formula & case & method & remark & dTS(Hf–F) of the bond formed in the reaction [Å] & dTS(N–Hf) of the bond formed in the reaction [Å] & dTS(Hf–N) of the bond cleaved in the reaction [Å] & lower limit of the transition-state imaginary frequency [cm^-1] \\
\hline
a-HfO2 with 6.7 F/nm² & reaction F* + HfCp(NMe2)3 → NMe2* + Hf(C5H5)F(NMe2)2 (HfCp(NMe2)3 = (cyclopentadienyl)tris(dimethylamido)hafnium), 1.19 nm² cell & r2SCAN+rVV10 & one patch of a glass that a learned potential made; the saddle may be that of another motion; the slab has a lower form & 2.04 & 2.10 & 3.30 & 24 \\